{"compound": "Ni2Al3", "space_group": "P-3m1", "system": "Al migration by the vacancy mechanism, self-diffusion, rich limits set by the pure elements or spontaneous vacancies, ignoring other compounds", "method": "PBEsol on r2SCAN geometries", "remark": "the same calculation in r2SCAN missed its lab check; diffusion in real samples may be far faster", "activation energy for diffusion including vacancy formation in the nickel-rich limit [eV]": 2.67, "activation energy for diffusion including vacancy formation in the aluminum-rich limit [eV]": 3.70}
{"compound": "orthorhombic RhSi (rhodium silicide)", "space_group": "Pnma, No. 62", "system": "vacancy-assisted Mn migration, Rh-substitutional, in a pair with V_Rh, axes chosen so that c > a > b, rich limits at Δμ_i = 0 or zero vacancy formation energy, whichever is reached first, without other compounds", "method": "PBEsol on r2SCAN geometries", "remark": "the same calculation in r2SCAN missed its lab check; an upper bound; diffusion in real samples may be far faster", "activation energy for diffusion including vacancy formation in the rhodium-rich limit [eV]": 5.58, "activation energy for diffusion including vacancy formation in the silicon-rich limit [eV]": 3.81}
{"compound": "Mo3Al", "space_group": "Pm-3n", "system": "Ti migration by the vacancy mechanism, on Mo's site, paired with a vacancy of Mo, rich limits set by the pure elements or spontaneous vacancies, ignoring other compounds", "method": "PBEsol on r2SCAN geometries", "remark": "the same calculation in r2SCAN missed its lab check; an upper bound; diffusion in real samples may be far faster", "activation energy for diffusion including vacancy formation in the molybdenum-rich limit [eV]": 6.76, "activation energy for diffusion including vacancy formation in the aluminum-rich limit [eV]": 6.44}
{"compound": "RuTi", "space_group": "Pm-3m", "system": "Li migration by the vacancy mechanism, on Ru's site, paired with a vacancy of Ru, rich limits set by the pure elements or spontaneous vacancies, ignoring other compounds", "method": "PBEsol on r2SCAN geometries", "remark": "the same calculation in r2SCAN missed its lab check; an upper bound; diffusion in real samples may be far faster", "activation energy for diffusion including vacancy formation in the ruthenium-rich limit [eV]": 6.79, "activation energy for diffusion including vacancy formation in the titanium-rich limit [eV]": 5.28}
{"compound": "cubic RuSi (ruthenium monosilicide)", "space_group": "Pm3̄m, No. 221", "system": "vacancy-assisted Pt migration, Si-substitutional, in a pair with V_Si, rich limits at Δμ_i = 0 or zero vacancy formation energy, whichever is reached first, without other compounds", "method": "optB86b-vdW on r2SCAN geometries", "remark": "the same calculation in r2SCAN missed its lab check; an upper bound; diffusion in real samples may be far faster", "activation energy for diffusion including vacancy formation in the ruthenium-rich limit [eV]": 2.41, "activation energy for diffusion including vacancy formation in the silicon-rich limit [eV]": 3.01}
{"compound": "hexagonal tantalum aluminum carbide Ta₂AlC", "space_group": "P6₃/mmc, No. 194", "system": "vacancy-assisted Ni migration, substitutional on the Al site, paired with V_Al", "method": "r2SCAN meta-GGA", "remark": "this method missed its lab check; a lower path may be missing; diffusion in real samples may be far faster", "activation energy of diffusion with equilibrium vacancies, referenced to bulk Al [eV]": 3.76}
{"compound": "OsAl", "space_group": "Pm-3m", "system": "La migration by the vacancy mechanism, on Al's site, paired with a vacancy of Al, rich limits set by the pure elements or spontaneous vacancies, ignoring other compounds", "method": "PBEsol on r2SCAN geometries", "remark": "the same calculation in r2SCAN missed its lab check; an upper bound; diffusion in real samples may be far faster", "activation energy for diffusion including vacancy formation in the osmium-rich limit [eV]": 5.80, "activation energy for diffusion including vacancy formation in the aluminum-rich limit [eV]": 6.50}
{"compound": "hexagonal TaSi₂ (tantalum disilicide)", "space_group": "P6₂22, No. 180", "system": "vacancy-assisted Ir migration, Ta-substitutional, in a pair with V_Ta, rich limits at Δμ_i = 0 or zero vacancy formation energy, whichever is reached first, without other compounds", "method": "r2SCAN meta-GGA", "remark": "this method missed its lab check; an upper bound; a lower path may be missing; diffusion in real samples may be far faster", "activation energy for diffusion including vacancy formation in the tantalum-rich limit [eV]": 8.97, "activation energy for diffusion including vacancy formation in the silicon-rich limit [eV]": 7.59}
{"compound": "trigonal Nb₂N (diniobium nitride)", "space_group": "P3̄1m, No. 162", "system": "vacancy-assisted K migration, Nb-substitutional, in a pair with V_Nb, rich limits at Δμ_i = 0 or zero vacancy formation energy, whichever is reached first, without other compounds", "method": "optB86b-vdW on r2SCAN geometries", "remark": "the same calculation in r2SCAN missed its lab check; diffusion in real samples may be far faster", "activation energy for diffusion including vacancy formation in the niobium-rich limit [eV]": 6.00, "activation energy for diffusion including vacancy formation in the nitrogen-rich limit [eV]": 4.43}
{"compound": "hexagonal Pd₂Si (palladium silicide)", "space_group": "P6̄2m, No. 189", "system": "vacancy-assisted Sc migration, Pd-substitutional, in a pair with V_Pd, rich limits at Δμ_i = 0 or zero vacancy formation energy, whichever is reached first, without other compounds", "method": "optB86b-vdW on r2SCAN geometries", "remark": "the same calculation in r2SCAN missed its lab check; diffusion in real samples may be far faster", "activation energy for diffusion including vacancy formation in the palladium-rich limit [eV]": 2.77, "activation energy for diffusion including vacancy formation in the silicon-rich limit [eV]": 1.76}
{"compound": "orthorhombic Ni₂Si (dinickel silicide)", "space_group": "Pnma, No. 62", "system": "vacancy-assisted Y migration, Ni-substitutional, in a pair with V_Ni, axes chosen so that c > a > b, rich limits at Δμ_i = 0 or zero vacancy formation energy, whichever is reached first, without other compounds", "method": "r2SCAN meta-GGA", "remark": "this method missed its lab check; an upper bound; diffusion in real samples may be far faster", "activation energy for diffusion including vacancy formation in the nickel-rich limit [eV]": 2.23, "activation energy for diffusion including vacancy formation in the silicon-rich limit [eV]": 1.44}
{"compound": "cubic NiSi₂ (nickel disilicide)", "space_group": "Fm3̄m, No. 225", "system": "vacancy-assisted Al migration, Si-substitutional, in a pair with V_Si, rich limits at Δμ_i = 0 or zero vacancy formation energy, whichever is reached first, without other compounds", "method": "PBEsol on r2SCAN geometries", "remark": "the same calculation in r2SCAN missed its lab check; an upper bound; diffusion in real samples may be far faster", "activation energy for diffusion including vacancy formation in the nickel-rich limit [eV]": 1.38, "activation energy for diffusion including vacancy formation in the silicon-rich limit [eV]": 2.06}
{"compound": "tetragonal IrO₂ (iridium oxide)", "space_group": "P4₂/mnm, No. 136", "system": "vacancy-assisted Na migration, Ir-substitutional, in a pair with V_Ir, rich limits at Δμ_i = 0 or zero vacancy formation energy, whichever is reached first, without other compounds", "method": "r2SCAN meta-GGA", "remark": "this method missed its lab check; a structure wasn't relaxed in its final electronic state; a saddle isn't fully relaxed; diffusion in real samples may be far faster", "activation energy for diffusion including vacancy formation in the iridium-rich limit [eV]": 7.85, "activation energy for diffusion including vacancy formation in the oxygen-rich limit [eV]": 4.99}